amorphous ternary oxide containing indium and zinc in a mole ratio of 1 to 1, Zn atom (bonded to 4 O; 3.32 Å from the defect) at interstitial H (charge +1; as a hydroxyl; nearest metals In at 2.6 Å, In at 2.6 Å, In at 2.8 Å, Zn at 2.9 Å and Zn at 3.1 Å) by DFT-r2SCAN (remark: such values missed their lab check; a learned potential made the glass; the sign means little, as η is near 1) → quadrupole coupling C_Q of ⁶⁷Zn 14.8 MHz, field-gradient asymmetry η 0.98
a-In–Ga–Zn–O with cation ratio In:Ga:Zn = 1:4:1, Zn atom (bonded to 4 O at 1.87 to 2.12 Å), melt-quench model no. 4, without defects by LAK on r2SCAN geometries (remark: such values missed their lab check; a learned potential made the glass) → quadrupole coupling C_Q of ⁶⁷Zn 29.2 MHz
amorphous InGaZnO4 quenched at 3 K/ps, Zn atom (bonded to 3 O and 1 H; to 4 O without the defect; 1.65 Å from the defect) at an O vacancy holding one H (charge -1; as H on metal; the missing O was bonded to 2 In and 1 Zn; nearest metals In at 1.8 Å, In at 1.9 Å, Zn at 2.2 Å, Ga at 3.3 Å and Zn at 3.5 Å) by HSE06 on r2SCAN geometries (remark: such values missed their lab check; a learned potential made the glass; it may ionize in a larger cell; metals trap two of the electrons, and in HSE06 such forms are almost never as stable as charge +1; the sign means little, as η is near 1) → quadrupole coupling C_Q of ⁶⁷Zn -28.8 MHz
a-In–Ga–Zn–O with cation ratio In:Ga:Zn = 3:1:1, Zn atom (bonded to 4 O at 1.88 to 2.11 Å), melt-quench model no. 8, without defects by LAK on r2SCAN geometries (remark: such values missed their lab check; a learned potential made the glass) → quadrupole coupling C_Q of ⁶⁷Zn 29.6 MHz
amorphous Ga-Zn oxide (Ga:Zn = 1:5), Zn atom (bonded to 4 O at 1.92 to 2.02 Å) (the lower in coupling of 2 such), defect-free, quenched sample 5 by r2SCAN with semicore states (remark: such values missed their lab check; a learned potential made the glass) → quadrupole coupling C_Q of ⁶⁷Zn -21.1 MHz
amorphous ternary oxide containing gallium and zinc in a mole ratio of 1 to 2, Zn atom (bonded to 4 O; 3.35 Å from the defect) at interstitial H (charge -1; as H on metal; nearest metals Zn at 1.7 Å, Ga at 1.8 Å, Ga at 2.7 Å, Zn at 2.8 Å and Zn at 3.0 Å) by HSE06 on r2SCAN geometries (remark: such values missed their lab check; a learned potential made the glass; usually not the lowest form at this charge; includes a lasting rearrangement of the glass) → quadrupole coupling C_Q of ⁶⁷Zn 17.6 MHz
amorphous ternary oxide containing indium and zinc in a mole ratio of 1 to 3, Zn atom (bonded to 3 O; to 4 O without the defect; 2.67 Å from the defect) at an O vacancy holding one H (charge +1; as H on metal; the missing O was bonded to 4 Zn; nearest metals Zn at 1.9 Å, Zn at 2.0 Å, Zn at 2.1 Å, Zn at 2.7 Å and Zn at 3.4 Å) by DFT-r2SCAN (remark: such values missed their lab check; a learned potential made the glass; the sign means little, as η is near 1) → quadrupole coupling C_Q of ⁶⁷Zn 51.6 MHz, field-gradient asymmetry η 0.95
a-In–Ga–Zn–O with cation ratio In:Ga:Zn = 2:1:3, Zn atom (bonded to 4 O; 4.00 Å from the defect) at an O vacancy (charge 0; the missing O was bonded to 1 In and 2 Zn; nearest metals Zn at 1.2 Å, In at 1.8 Å, Zn at 2.5 Å, Zn at 3.3 Å and Zn at 3.3 Å) by LAK on r2SCAN geometries (remark: such values missed their lab check; a learned potential made the glass) → quadrupole coupling C_Q of ⁶⁷Zn -10.2 MHz